Calculated properties

We ran DFT-r2SCAN on rhombohedral MoTe$_{2}$ [#166] (temperature: 600, carriers: electrons, doping: 19) and found that its ratio of the best axis's peak power factor with electrons at 600 K by AMSET to the worst axis's at that doping is 1.2, its peak figure of merit with electrons at 600 K for an assumed lattice is 2.34, its electrons' deformation potential is 1.7 eV and its electronic permittivity, as AMSET was given it is 15.2.